Simulation summary

Task: estimate the r²SCAN result for a Ga atom (bonded to 4 O; 3.85 Å from the defect) at an O vacancy (charge +2; the missing O was bonded to 2 Ga and 1 Zn; nearest metals Zn at 2.3 Å, Ga at 2.5 Å, Ga at 2.7 Å, In at 3.3 Å and Ga at 3.8 Å) in low-density a-InGaZnO4 model with ρ = 5.24 g·cm⁻³ (remark: such values missed their lab check; a learned potential made the glass; includes a lasting rearrangement of the glass; the sign means little, as η is near 1).
Answer: quadrupole coupling C_Q of ⁷¹Ga -12.7 MHz and field-gradient asymmetry η 0.99

Q: What does a collision-limit estimate on CCSD(T)//PBE0-D3(BJ) give for the gas-phase reaction Nb(SiH3)F4 → NbF4 + SiH3 (remark: not checked against measurements)?
A: The log10 of an upper bound on the high-pressure rate constant in s⁻¹ (200 °C) is -2.0, the log10 of an upper bound on the high-pressure rate constant in s⁻¹ (300 °C) is 1.4 and the log10 of an upper bound on the high-pressure rate constant in s⁻¹ (400 °C) is 3.7.

Task: estimate the r2SCAN+rVV10 with HSE06 band edges result for Si on Sb's site in orthorhombic Sb2Se3 (space group Pnma) (on the 4c site with 5 Se neighbours at a mean 2.84 Å) (remark: a lower state may be missing; this method missed its lab check).
Answer: transition level above valence band (+1/-1) 0.98 eV and transition level below conduction band (+1/-1) 0.43 eV

Task: estimate the HSE06 on r2SCAN+rVV10 geometries result for tetragonal (P42/nmc) Hf0.5Zr0.5O2 with Ce on 25% of the cation sites (stress-free, one quasi-random Hf12Zr12Ce8O64 cell) (remark: the same calculation in r2SCAN+rVV10 missed its lab check).
Answer: energy relative to the polar Pca21 phase 6.4 meV per formula unit

Q: What does HSE06 on r2SCAN geometries give for an In atom (neighbours O at 2.04, 2.16 and 2.16 Å; nearest metal Ga at 2.88 Å; 1.89 Å from the defect) with the most spin in its sphere at an O vacancy (charge +1; the missing O was bonded to 1 In, 1 Ga and 1 Zn; nearest metals In at 1.9 Å, Zn at 2.0 Å, Ga at 2.6 Å, Ga at 3.7 Å and Ga at 3.9 Å) in amorphous indium gallium zinc oxide with an atomic ratio of In:Ga:Zn = 1:2:1 (remark: a learned potential made the glass; this form is never the stable one in HSE06)?
A: The net s spin on the atom (in its PAW sphere) is 0.210 electrons, the net p spin on the atom (in its PAW sphere) is 0.111 electrons and the net d spin on the atom (in its PAW sphere) is -0.003 electrons.

Task: estimate the r2SCAN+rVV10//rev-vdW-DF2 result for the reaction 8 Al(CH3CH(CH2)CH3)3(g) + 1/2 [Ta(CH3O)5]2(g) → Al3Ta(s) + 5 Al(CH3CH(CH2)CH3)2(CH3O)(g) + 14 CH3C(CH2)CH3(g) + 7 H2(g) (remark: this method missed its lab check, putting depositions too far uphill).
Answer: electronic reaction energy 10.14 eV, reaction free energy with each gas at 1 bar (200 °C) -4.50 eV, reaction free energy with each gas at 1 bar (300 °C) -7.12 eV and reaction free energy with each gas at 1 bar (400 °C) -9.75 eV

Q: What does transition-state theory on r2SCAN+rVV10 give for the reaction O-[C3H9Si]* + HfCl4 → O-HfCl3* + [C3H9Si]Cl at a full inhibitor layer of (dimethylamino)trimethylsilane (bound by SiMe3(NMe2) + H* → SiC3H9* + C2H7N; 2.0 per nm²) on β-Si3N4(0001) with 6.0 × 10¹⁴ cm⁻² OH and 6.0 × 10¹⁴ cm⁻² NH (in-plane cell area 1.50 nm², pressure of the gas 10 Pa) (remark: not checked against measurements; the slab has a lower form; with estimated vibrations)?
A: The log10 of the prefactor of the reaction from the adsorbed state in s⁻¹ (250 °C) is 11.5 and the log10 of the rate constant of the reaction from the adsorbed state in s⁻¹ (250 °C) is -5.9.

Task: estimate the PBEsol ΔSCF on r2SCAN+rVV10 geometries result for a surface Ta atom (bonded to 5 N, and to O of the adsorbate; 0.6 Å below the adsorbate-free surface's top heavy atom) beside intact adsorbed iPrOH on distorted cubic TaN(100) without adsorbates (θ = 0.65 nm⁻²) (remark: its lab check passed, but had no case like this; the thin slab distorts; the surface is metastable, as it has a lower form; the slab is probably too thin, so it may be 0.4 eV off; its calibration, in a metal, may not carry over).
Answer: core-level Ta 4f7/2 binding energy (from the Fermi level, calibrated to one measured line) 23.77 eV

Q: What does HSE06 on r2SCAN geometries give for an O atom (bonded to 1 In, 1 Ga and 2 Zn at 2.01 to 2.26 Å) in amorphous In-Ga-Zn oxide (In:Ga:Zn = 1:3:6) (defect-free, quenched sample 2) (remark: such values missed their lab check; a learned potential made the glass)?
A: The quadrupole coupling C_Q of ¹⁷O is 2.50 MHz.

Task: estimate the ωB97M-V//PBE0-D3(BJ) result for the gas-phase reaction NbH3Cp2 → NbH2Cp2 + H (remark: not checked against measurements).
Answer: reaction enthalpy at 298 K 249.3 kJ/mol

Q: What does transition-state theory on rev-vdW-DF2//r2SCAN+rVV10 give for the reaction SiH2I2 → SiH2I* + I* on pristine TiN(100) (in-plane cell area 1.16 nm², pressure of the gas 10 Pa) (remark: this method missed its lab check on sticking probabilities; no saddle was found; the product can fall back, so it assumes a further step that takes 1 s)?
A: The log10 of the net rate per site in s⁻¹, ignoring competing reactions (150 °C) is -1.4, the log10 of the net rate per site in s⁻¹, ignoring competing reactions (250 °C) is -1.2, the log10 of the net rate per site in s⁻¹, ignoring competing reactions (350 °C) is -1.1 and the log10 of the net rate per site in s⁻¹, ignoring competing reactions (450 °C) is -1.0.

Q: What does PBEsol on r2SCAN+rVV10 geometries give for a t-Hf0.5Zr0.5O2 (110) slab in vacuum (P42/nmc, 6 cation layers) (indexed using lattice parameters 3.6, 3.6 and 5.2 Å, alternating planes of hafnium and zirconium, uptake of 4 H2O per 26 Å² cell on each face) (remark: not checked against measurements; some molecules are loosely bound and turn easily; sensitive to the arrangement of H)?
A: The magnitude of the difference between its faces' vacuum levels is 0.01 eV.

Task: estimate the r²SCAN result for polar orthorhombic (Pca21) ZrO2 with Al on 6.25% of the cation sites and compensating vacancies on 1.56% of the O sites (ε_xx = ε_yy = +2% referred to the polar phase's (001) plane, this phase's own lowest-energy orientation, one SQS realization, Zr30Al2O63) (remark: not checked against measurements).
Answer: shortest edge of the pseudocubic cell 4.999 Å, middle edge of the pseudocubic cell 5.155 Å and longest edge of the pseudocubic cell 5.382 Å

Task: estimate the B2GP-PLYP-D3(BJ)//ωB97X-D3(BJ) result for the gas-phase dissociative electron attachment e⁻ + GeCl4(py) → GeCl4⁻ + pyridine (py: pyridine) (remark: not checked against measurements).
Answer: thermochemical threshold energy at 0 K -1.65 eV

Task: estimate the ωB97M-V//r2SCAN+rVV10 with a CCSD(T) cluster correction result for the etch step (*Si)2(*SiH)SiF + HF(g) + NH3(g) → (*Si)(*SiH)SiF2 + *SiH + NH3(g) (HF breaking the Si-Si back bond, with NH3 as the proton's relay) on silicon (100)-(2×1) with a single hydrogen on each dimer atom (1.18 nm² surface cell) (remark: not checked against measurements).
Answer: co-adsorption energy of both molecules before reaction (negative if bound) -0.88 eV, reaction energy (from the separated reactants to the separated products) -0.79 eV, reaction energy (from the separated reactants to the adsorbed products, before desorption) -1.10 eV and desorption energy of the gaseous product 0.31 eV

Q: What does PBEsol give for randomly distributed Al vacancies in HfAl3 (space group I4/mmm) (D0₂₂-type, defect concentration 8% on the aluminum sublattice, 6.2 per 100 sites overall)?
A: The density of states at the Fermi level is 0.46 states/(eV atom).

Q: What does r2SCAN+rVV10 give for Mo(CO)6 adsorbed on NH2/OH/NH-terminated amorphous Si2N2O (1.7, 3.4 and 3.4 groups/nm², respectively) (1.18 nm² supercell) (remark: not checked against measurements; one patch of a glass that a learned potential made; the slab has a lower form)?
A: The molecular adsorption energy (negative if bound) is -0.63 eV.

Q: What does RPBE//r2SCAN+rVV10 give for the ligand transfer F* + SiCl4 → Cl* + SiFCl3, which hands Cl to the added Zr atom (originally bonded to 6 F) on β-ZrF4(100) slab with one ZrF4 unit added (1.54 nm² surface cell) (remark: not checked against measurements)?
A: The adsorption energy before reaction (negative if bound) is 0.32 eV, the reaction energy (from the separated reactants to the separated products) is -0.10 eV, the reaction energy (from the separated reactants to the adsorbed products, before desorption) is 0.23 eV and the desorption energy of the gaseous product is -0.33 eV.

Task: estimate the r2SCAN+rVV10 result for the reaction O-GaMe2* + H2O → O-GaMe(OH)* + CH4 (co-reactant's ligand exchange; following O-H* + GaMe3 → O-GaMe2* + CH4; the grafted Ga is bonded to one O and one OH of the surface) on hydroxylated (111) surface of bixbyite-type In2O3, bearing 3.4 bridging OH groups per square nanometre (1.78 nm² surface cell).
Answer: zero-point correction to the activation barrier (from the adsorbed state) -0.05 eV, zero-point correction to the transition-state energy (relative to the separated reactants) 0.07 eV, zero-point correction to the adsorption energy before reaction 0.13 eV and zero-point correction to the reaction energy (from the separated reactants to the separated products) -0.01 eV

Q: What does r2SCAN+rVV10 give for the reaction Br(g) → Br(surface) on initially bare Al(110), after adsorbing 17.8 Br per nm² (0.90 nm² cell) (remark: this method missed its lab check; a rebuilt layer, which a real surface needn't reach)?
A: The mean reaction energy (from zero up to this coverage) is -2.99 eV.

Task: estimate the harmonic transition-state theory on rev-vdW-DF2 result for the reaction Co(acac)2* → Co(CH3C(O)CHC(CH2)O)(acac)* + H* on Al/Co-terminated CoAl(110) (acac: acetylacetonate) (remark: this method missed its lab check on barriers; the program warned about an electronic state).
Answer: log10 of the backward rate constant in s⁻¹ (300 °C, per site at unit coverages) 5.0

Q: What does PBEsol ΔSCF on r2SCAN+rVV10 geometries give for a C atom (bonded to 3 H and C) of intact adsorbed EtCOOH on Mo(110) with half a monolayer of O adsorbed at three-fold hollows in a (2×1) pattern (θ = 0.89 nm⁻²) (remark: its lab check passed, but had no case like this)?
A: The core-level C 1s binding energy (from the Fermi level, calibrated to one measured line) is 285.19 eV.

Task: estimate the CCSD(T)//PBE0-D3(BJ) result for the gas-phase reaction MoCp(allyl)(CO)2 → MoCp(allyl)(CO) + CO (remark: a ground state's spin is unsure).
Answer: bond dissociation enthalpy at 298 K 197.9 kJ/mol

Q: What does r²SCAN give for a freestanding 0.21 nm thick membrane with (0001) surface orientation, made of Ru (space group P63/mmc) (1-atomic-layer slab) (remark: magnetic here, unlike the bulk, perhaps spuriously)?
A: The largest atomic magnetic moment is 2.02 μB and the net sum of the atomic magnetic moments (per 1-atom cell) is 2.02 μB.

Task: estimate the PBEsol result for diffusion of the Si vacancy along the coincidence interface of tetragonal WSi2(110) with Ta-terminated WC-type TaN(0001) (4:9 supercell match, relative rotation 0.2°, with the strain (3.1% and 2.3%) applied to TaN) (remark: the same calculation in r2SCAN missed its lab check; an idealized interface).
Answer: migration barrier (along [-111]) 1.05 eV, migration barrier (in the plane, perpendicular to [-111]) 1.31 eV, migration barrier in the easiest direction minus the bulk's 0.37 eV and migration barrier in the easiest direction minus the bulk's, plus the segregation energy -0.88 eV

Task: estimate the r²SCAN result for Cu (space group Fm-3m) (in shear on (111) along [11-2], other stresses relaxed).
Answer: distance between the Cu-Cu neighbours that the load stretches most (at 0% shear strain) 2.527 Å, distance between the Cu-Cu neighbours that the load stretches most (at 1.4% shear strain) 2.541 Å, distance between the Cu-Cu neighbours that the load stretches most (at 3.5% shear strain) 2.563 Å, distance between the Cu-Cu neighbours that the load stretches most (at 7% shear strain) 2.601 Å, distance between the Cu-Cu neighbours that the load stretches most (at 10.5% shear strain) 2.639 Å and distance between the Cu-Cu neighbours that the load stretches most (at 12.2% shear strain) 2.659 Å

Q: What does PBEsol on HSE06 geometries give for the Mg_Ti defect in anatase TiO2 (charge -1, spin 1/2, about C2v symmetry, nucleus: Ti with 6 O at 1.84 to 2.07 Å, 2.07 Å from the atom with the most spin, mean of 2 alike) (remark: this charge is never the stable one)?
A: The isotropic ⁴⁷Ti hyperfine coupling a is 2.67 MHz, the axial ⁴⁷Ti hyperfine coupling b (A∥ = a + 2b) is -0.14 MHz, the quadrupole coupling eQVzz/h of ⁴⁷Ti is 14.4 MHz and the net spin on the atom (in its Voronoi cell) is -0.022 electrons.

Task: estimate the r2SCAN+rVV10 result for (dimethylamino)trimethylsilane adsorbed on 4H-SiC(0001), with one H on each top Si atom (0.98 nm² cell) (remark: on the hexagonally stacked one of this polytype's two terraces).
Answer: change in the cell's dipole moment on adsorption (positive if its positive end points outward) 0.08 e Å, zero-point correction to the adsorption energy 0.01 eV and harmonic entropy of adsorption (250 °C, 1 bar) -161 J/(mol K)

Q: What does r2SCAN+rVV10 give for the Al_As defect in As2Se3 (space group C2/m) (4i Wyckoff site, 6 Se neighbours, mean distance 2.68 Å) (remark: this charge state isn't settled)?
A: The Bader charge of the Al atom (defect charge -2) is 2.25 e.

Task: estimate the r²SCAN result for the V_Zn–N_O pair in ZnO (lowest formation energy configuration for each q) (remark: not checked against measurements).
Answer: transition level above valence band (+1/-2) 0.81 eV, pressure coefficient of the transition level's height above the valence band (+1/-2) -24 meV/GPa and pressure coefficient of the transition level's depth below the conduction band (+1/-2) 35 meV/GPa

Q: What does r2SCAN + SOC + a Boltzmann size-effect model give for Ru2B3 (space group P63/mmc) (Fuchs–Sondheimer p = 0, no grain-boundary scattering, averaged over orientations) (remark: not checked against measurements; its bulk resistivity comes from a calculation that missed its lab check)?
A: The thin-film resistivity at 295 K (5 nm thick) is 20.9 μΩ cm, the thin-film resistivity at 295 K (10 nm thick) is 13.6 μΩ cm, the thin-film resistivity at 295 K (20 nm thick) is 9.69 μΩ cm and the thin-film resistivity at 295 K (50 nm thick) is 7.17 μΩ cm.

Task: estimate the DLPNO-CCSD(T)/CBS//B3LYP-D4 plus ωB97M-V/SMD solvation result for HCl attack on a SiF3-OSiH3 cluster representing SiO2 with Si–O bond rupture in aqueous medium (with 3 extra water molecules treated explicitly, 1 mol L⁻¹ preassembled etchant, via an associative pathway) (remark: this method missed its lab check; the change with temperature is unreliable).
Answer: log10 of the Eyring rate per bond in s⁻¹ (80 °C, 1 mol/L of preassociated etchant) -1.1